compound; space group; system; theory; remark; result
H migration toward the Al-terminated (110) face of Al3Ta from below; -; the most weakly bound atom of an adsorbed layer of 10.0 H atoms/nm² (7 per cell), with the others left on the surface, from its most stable site up to 2.15 Å deep to that on the surface; rev-vdW-DF2; not checked against measurements; "overall energy barrier without zero-point correction 0.20 eV; zero-point vibrational energy (ZPVE) correction to the barrier height -0.02 eV; attempt frequency ν_0 (T = 300 °C) 9.1e+12 s⁻¹"
hydroxylated (0001) surface of α-Al2O3 with a bridging OH density of 15.3 nm⁻²; -; "C atom (in C10H14IrO4; bonded to H and 2 C; C-C 1.40 Å) of the adsorbed product of the step O-H* + Ir(acac)3 → O-Ir(acac)2* + Hacac, coverage 0.73 per nm²"; r²SCAN ΔSCF on r²SCAN+rVV10 geometries; "not checked against measurements; the product may have lower forms"; "core-level C 1s binding-energy shift (relative to C bonded to H and 2 C in gaseous Ir(acac)3) -0.63 eV; initial-state part of the C 1s shift (relative to C bonded to H and 2 C in gaseous Ir(acac)3) 0.05 eV; final-state (screening) part of the C 1s shift (relative to C bonded to H and 2 C in gaseous Ir(acac)3) -0.68 eV"
ligand-exchange intermediate for RhF6(g) + SiH2Cl2(g) → RhClF5(g) + SiH2ClF(g); -; quartet, whose only reacting bonds are the old Rh-F and the new Si-F, off the path; PW6B95-D3(BJ)//ωB97X-D3(BJ); not checked against measurements; enthalpy relative to the separated reactants at 298 K -92.3 kJ/mol
a-InZnO (In:Zn = 1:3); -; "O atom (bonded to 1 In and 3 Zn; 3.61 Å from the defect) (the lower in coupling of 2 such) at an O vacancy holding two H (charge +2; as one H on metal and a hydroxyl; the missing O was bonded to 1 In and 3 Zn; nearest metals Zn at 2.0 Å, Zn at 2.3 Å, Zn at 2.4 Å, In at 2.4 Å and Zn at 3.2 Å)"; LAK on r²SCAN geometries; "such values missed their lab check; a learned potential made the glass"; C_Q (e²qQ/h) of ¹⁷O -2.26 MHz
gas-phase silyl group transfer between MoOCl3 and SiHCl3 producing MoO(SiCl3)Cl2 and HCl; -; -; ωB97X-D3(BJ); -; "entropy of activation at 298 K with respect to the free reactants (doublet channel, 1 bar standard state) -180.5 J/(mol K); ΔZPE‡ (doublet, relative to separated reactants) -5.7 kJ/mol"
quartz-type germanium oxide; -; ruthenium interstitial (Ru_i), with the pure elements as reservoirs; HSE; "a lower state may be missing; a hybrid suits this metal reservoir poorly; not checked against measurements"; "formation energy ΔE_f with the Fermi level at the center of the bandgap 2.89 eV; most stable charge state with the Fermi level at midgap 2 e; E_form at the VBM (q = +4) -5.33 eV; E_form at the VBM (q = +3) -5.12 eV; E_form at the VBM (q = +2) -2.96 eV; E_form at the VBM (q = +1) 0.67 eV"
amorphous Si3N4 with 4.3 NH2 and 4.3 NH per nm²; -; HfI4 adsorbed, 1.16 nm² cell; transition-state theory on r²SCAN+rVV10; "not checked against measurements; includes a surface proton's move; one patch of a glass that a learned potential made; the slab has a lower form"; "activation energy for molecular desorption from the Arrhenius equation at 250 °C 2.16 eV; log10(A_des / s⁻¹) for molecular desorption at 250 °C 18.4; log10(k_des/s⁻¹) for molecular desorption at 150 °C -7.3; log10(k_des/s⁻¹) for molecular desorption at 250 °C -2.4; log10(k_des/s⁻¹) for molecular desorption at 350 °C 1.0; log10(k_des/s⁻¹) for molecular desorption at 450 °C 3.4"
amorphous In-Ga-Zn-O (In:Ga:Zn = 3:1:2); -; In atom (bonded to 5 O at 2.04 to 2.64 Å), defect-free, quenched sample 5; r²SCAN; "such values missed their lab check, which had only other elements; a learned potential made the glass; the sign means little, as η is near 1"; "¹¹⁵In NQCC (C_Q) -301 MHz; η_Q 0.97"
Ru2Al3; I4/mmm; Cl migration by the interstitial mechanism; PBEsol on rescaled r²SCAN geometries; "not checked against measurements; reaching this path from the most stable site may cost more"; "diffusion barrier in the (001) plane without zero-point correction 1.64 eV; diffusion barrier in the (001) plane with r2SCAN zero-point correction 1.62 eV"
amorphous SiO2 with 4.1 OH/nm²; -; "MoO2Cl2 adsorbed on a full inhibitor layer of bis(dimethylamino)dimethylsilane (bound by SiMe2(NMe2)2 + H* → SiC4H12N* + C2H7N; 2.1 per nm²), less one molecule per cell,, 1.45 nm² cell, gas at 10 Pa"; transition-state theory on rev-vdW-DF2//r²SCAN+rVV10; "not checked against measurements; a better pose may have been missed; one patch of a glass that a learned potential made; the reference layer relaxed to a lower form; the slab has a lower form; with estimated vibrations"; log10 of the equilibrium site occupancy (fraction of sites) by the intact molecule at 400 °C, neglecting reactions -9.6
W; Im-3m; free-standing 0.73 nm thick (111) film, 8 atomic layers, 300 K, current along [10-1]; PBEsol on rescaled r²SCAN geometries; "not checked against measurements; functionals differ widely on its moments"; "width-normalized ballistic conductance 7.15 G₀/nm; area-specific ballistic conductance G_bal/A 0.760 ×10¹⁵ S/m²; per-area ballistic conductance ratio (G/A)/(G/A)_bulk 0.838; conductivity relative to bulk at the same constant relaxation time 0.236"
wurtzite gallium(III) nitride; P63mc; vacancy–scandium complex (V_Ga–Sc_Ga), net spin 2 μB at charge -1 and 1 μB at charge -2; DD-r²SCAN; such values missed their lab check; "vertical transition energy for radiative electron capture, initial charge state -1 0.94 eV; E_abs for electron photoemission to the conduction band from q = -2 (vertical) 2.20 eV; classical (Franck-Condon) emission energy for radiative hole capture at charge -2 1.49 eV; vertical excitation energy from the VBM to the defect level, initial charge state -1 2.76 eV"
monoclinic hafnium dioxide; P21/c; fluorine-on-oxygen substitution (F_O), on the 4e site with 3 Hf + 1 O neighbours at a mean 2.19 Å, with the pure elements as reservoirs; HSE; not checked against measurements; "formation energy ΔE_f with the Fermi level at the center of the bandgap -0.87 eV; most stable charge state with the Fermi level at midgap 1 e; E_form at the VBM (q = +1) -3.71 eV; E_form at the VBM (q = 0) 1.79 eV; E_form at the VBM (q = -1) 7.42 eV"
gas-phase reaction PdCp(allyl) + H2O → Pd(allyl)(OH) + CpH; -; -; ωB97M-V//PBE0-D3(BJ); "not checked against measurements; the saddle lies below the separated products; the barrier from the reactants' complex may be much higher"; "ΔH^‡ at 298 K for one step, referenced to isolated reactants 71.7 kJ/mol; ΔG‡ (298 K, 1 bar), one step, relative to separated reactants 117 kJ/mol; ΔG‡ (500 K, 1 bar), one step, relative to separated reactants 149 kJ/mol; ΔG‡ (700 K, 1 bar), one step, relative to separated reactants 180 kJ/mol"
Al2Y; Fd-3m; yttrium self-interstitial (Y_i), having pushed one Al off its site; RPBE + defect scattering theory; "not checked against measurements; less reliable, as a host atom has left its site"; residual resistivity per atomic percent in the dilute limit 68.3 μΩ cm per at.%
MgO; Fm-3m; As migration by the interstitial mechanism, path: the lowest for long-range travel, charge -1; r²SCAN; not checked against measurements; "lowest eigenvalue of the saddle-point elastic dipole tensor relative to the orientation-averaged ground state (positive for lattice expansion) -3.1 eV; intermediate principal value of the saddle-point elastic dipole tensor relative to the orientation-averaged ground state (positive = expansive) -0.9 eV; highest principal value of the activation elastic dipole tensor (saddle point minus orientation-averaged ground state, positive for expansion) 15.7 eV"
Mo(110) (clean surface); -; "C atom (in C8H13Pt; bonded to 3 H and Pt) of the adsorbed product of the step Pt(MeCp)Me3 → Pt(MeCp)Me2* + Me*, coverage 0.89 per nm²"; r²SCAN on r²SCAN+rVV10 geometries; the product may have lower forms; atoms-in-molecules (AIM) charge on C in the ground state -0.14 e
diamond cubic Si; Fd-3m; Sn on Si's site next to interstitial C, charge +1, spin 1/2, about Cs symmetry, nucleus: Si with 4 Si at 2.31 to 2.36 Å, 3.39 Å from the atom with the most spin, mean of 2 alike; HSE; "sensitive to the k-mesh; rough, as it's sensitive to the k-mesh; the isotropic part lacks core polarization"; "eigenvalue of A(²⁹Si) closest to zero -31.2 MHz; ²⁹Si hyperfine parameter A_2 (principal values ordered by magnitude) -31.8 MHz; silicon-29 hyperfine interaction along the principal axis of strongest coupling -48.7 MHz"
F atom transfer from adsorbed AlHF2 to the Al-terminated Al3Ti(110) surface, leaving AlHF*; -; -; harmonic transition-state theory on rev-vdW-DF2; this method missed its lab check on barriers; "decadic logarithm of the forward rate coefficient in s⁻¹ at 200 °C 6.7; decadic logarithm of the forward rate coefficient in s⁻¹ at 300 °C 7.8; decadic logarithm of the forward rate coefficient in s⁻¹ at 400 °C 8.6; log10 of the backward rate constant in site⁻¹ s⁻¹ at 300 °C and unit coverages 11.5; log10 γ at 300 °C, γ = reaction probability per gas-surface collision 0.0"
cluster of 6 Al atoms on the bare ZrN(100) surface; -; lowest heaped or upright form; r²SCAN+rVV10; -; "shortest Al-Al distance in the cluster 2.63 Å; shortest interatomic distance to N in the surface 1.99 Å; total Bader charge of the cluster 0.94 e; m_s of the cluster (Hirshfeld, net) 0.0 Bohr magnetons; metal–support adhesion energy of the whole cluster, with the free cluster held in its adsorbed shape (positive if bound) 11.85 eV"
amorphous InGaZnO4 (cooled at 270 K/ps); -; "O atom (bonded to 3 In and 1 Ga; 3.56 Å from the defect) at an O vacancy holding one H (charge +1; as H on metal; the missing O was bonded to 2 In and 1 Ga; nearest metals Ga at 1.9 Å, In at 2.3 Å, In at 2.6 Å, Zn at 2.8 Å and In at 3.1 Å)"; r²SCAN; "such values missed their lab check; a learned potential made the glass; the sign means little, as η is near 1"; "C_Q (e²qQ/h) of ¹⁷O -1.29 MHz; η_Q 0.95"
dissociation of adsorbed RuO4 into adsorbed RuO3 and adsorbed O on the Ru/Si-terminated (110) surface of CsCl-type RuSi; -; -; rev-vdW-DF2; "the surface itself rearranges; a reactant or product has no intact minimum"; "TS Ru···O distance (bond cleavage) 3.17 Å; transition-state imaginary-mode wavenumber with immobile slab atoms, sign dropped 102 cm^-1; net atomic Bader charges summed over the adsorbate in the transition state -3.30 e; change in forward activation energy on including zero-point energy -0.02 eV"
Σ9 (114)[1-10] symmetric tilt grain boundary in L12 Al3Sc; -; -; RPBE; not checked against measurements; interfacial energy of the grain boundary 0.731 J/m2
bare Cu(111) slab; -; "reaction Hf(OtBu)4 → Hf(OtBu)3* + OtBu* (Hf(OtBu)4 = tetrakis(tert-butoxo)hafnium) at a full inhibitor layer of 3-hexyne (bound by hexyne → C6H9* + ½ H2; 2.7 per nm²), 1.48 nm² cell, gas at 10 Pa"; transition-state theory on r²SCAN+rVV10; "not checked against measurements; a higher saddle may lie on the way; an unconfirmed saddle; the product can fall back, so it assumes a further step that takes 1 s; with estimated vibrations"; "common logarithm of the net per-site reaction rate in s⁻¹ at 150 °C, competition from other reactions ignored -48.3; common logarithm of the net per-site reaction rate in s⁻¹ at 250 °C, competition from other reactions ignored -42.1; common logarithm of the net per-site reaction rate in s⁻¹ at 350 °C, competition from other reactions ignored -37.9"
F⁻ attack on a GeH2(SiH3)-OH cluster representing SiGe with Ge–O bond rupture in aqueous medium; -; 3 further explicit waters, etchant at 1 mol/L, associative path; ωB97M-V/C-PCM//B3LYP-D4; "this method missed its lab check; rough, as its top isn't a saddle"; "overall free-energy barrier ΔG‡ (25 °C, largest climb from the reactants or any earlier minimum) 86.3 kJ/mol; base-10 logarithm of the per-bond Eyring rate in s⁻¹ at 25 °C and an etchant concentration of 1 mol L⁻¹ -2.3"
Al(C2H5)Cl2 adsorbed on Al/Ni-terminated NiAl(110); -; -; RPBE//rev-vdW-DF2; the same calculation in rev-vdW-DF2 missed its lab check; "adsorption energy (negative values indicate binding) -0.59 eV; ΔE_f [Al(s), CH4(g), HCl(g), H2(g) reference] -1.09 eV"
additional H atom in a-Ti37Al27C36; -; in one cell, at the highest saddle of the easiest endless path, with nearby atoms Al 1.66, Ti 1.83, C 2.14 Å away, without zero-point energy; r²SCAN; "not checked against measurements; for H in metallic glasses such barriers are mostly above the measured ones; a learned potential made the glass"; "permeability activation energy E_Φ per atom referenced to H2(g) 0.67 eV; activation energy of the diffusion coefficient 1.16 eV"
the aqueous cleavage of the Ge-H bond of Ge(GeH3)2(OH)-H (a cluster model of germanium) by HF; -; 3 further explicit waters, etchant at 1 mol/L, direct path with no adduct; ωB97M-V/SMD//B3LYP-D4; "this method missed its lab check; ωB97M-V's barriers for Ge and SiGe are far above those from measured etch rates"; "contribution of the gas-phase electronic energy to Δ‡G at T = 25 °C 68.6 kJ/mol; continuum solvation term of the activation Gibbs energy ΔG‡ at 25 °C 8.2 kJ/mol; zero-point component ΔE_ZPE of the Gibbs activation energy at 25 °C -3.1 kJ/mol; thermal enthalpy contribution to the Gibbs free energy of activation at 25 °C -0.5 kJ/mol; entropy term (-TΔS) of the free energy barrier at 25 °C 52.8 kJ/mol"
gaseous WCl2; -; name: tungsten dichloride; ωB97M-V without VV10//ωB97X-D3(BJ); "not checked against measurements; a ground state's spin is unsure"; static isotropic electronic polarizability α_iso 10.9 Å³
one Ag atom on free-standing monolayer 1T-ZrS2 with two S vacancies, one in each face and as close as they can be; -; -; HSE06+rVV10 on r²SCAN+rVV10 geometries; "not checked against measurements; the empty opening is metastable"; ΔE‡ for passage through the sheet, relative to the landing site 1.35 eV
the reaction Ru(Me-amd)2* → Ru(CH3NC(CH3)NCH2)(Me-amd)* + H* on Ru(0001); -; Me-amd: N,N'-dimethylacetamidinate; RPBE//rev-vdW-DF2; this method puts whole depositions too far uphill; ΔE_r (each adsorbed species calculated separately) -0.28 eV
vapor-phase conversion of WO2Cl2 and Si2H6 into WH(O)2Cl and SiH3SiH2Cl by exchange of ligands; -; -; ωB97M-V//ωB97X-D3(BJ); not checked against measurements; "reaction enthalpy ΔH_r (298 K) 36.6 kJ/mol; ΔG_rxn (100 °C, 1 bar) 27.5 kJ/mol; ΔG_rxn (200 °C, 1 bar) 25.2 kJ/mol; ΔG_rxn (300 °C, 1 bar) 23.0 kJ/mol; ΔG_rxn (400 °C, 1 bar) 20.8 kJ/mol"